Ca4ZnCoSi4O14 (P-4) was studied in r2SCAN+U, where its average Bader charge of Ca equals 1.66 e, its average Bader charge of Zn equals 1.35 e, its average Bader charge of Co equals 1.38 e, its average Bader charge of Si equals 3.30 e and its average Bader charge of O equals -1.61 e.

La3Pd2Al4 (C2/m) was studied in r2SCAN, where its average volume per atom equals 23.5 Å³ per atom.

AgAu3Sn (Cmcm) was studied in r2SCAN, where its average volume per atom equals 19.0 Å³ per atom.

Within r2SCAN+rVV10, Ba2SiTe4 (P2_1/m) is found to have a stiffness coefficient c46 of -2.7 GPa.

La2InBi4 (P-4m2) was studied in r2SCAN+rVV10, where its shear modulus G equals 25.9 GPa, its elastic modulus equals 66.3 GPa, its ν equals 0.28, its volumetric mass density equals 8.91 g/cm3, its inverse volume compressibility equals 48.4 GPa and its universal anisotropy index A^U equals 0.79.

Within r2SCAN, Y3RuIn (Fmmm) is found to have a hyperbolic window width of 0.00 eV and an average interband ε₂ between 800 and 2500 nm of 38.

Ba2Ca2BiSbS (I4mm) was studied in r2SCAN+rVV10, where its electron band mass equals 0.26 m_0.

Within r2SCAN, Mg4Ga3 (P-3) is found to have a stiffness coefficient c11 of 93.9 GPa, a stiffness coefficient c12 of 32.6 GPa, a stiffness coefficient c13 of 50.0 GPa, a stiffness coefficient c33 of 32.2 GPa, a stiffness coefficient c44 of 24.3 GPa and a stiffness coefficient c14 of -1.6 GPa.